Ni4Sb12Sn (Im-3) | r2SCAN, from the Fermi surface | mean plasma energy ħω_p: 3.85 eV
Ag4Au3Ga (I4/mmm) | r2SCAN+rVV10, from the Fermi surface | mean plasma energy ħω_p: 6.86 eV
Ag2Si (Fm-3m) | r2SCAN, from the Fermi surface | mean plasma energy ħω_p: 8.40 eV
B4Ti3Zn (P-6m2) | r2SCAN, from the Fermi surface | mean plasma energy ħω_p: 3.93 eV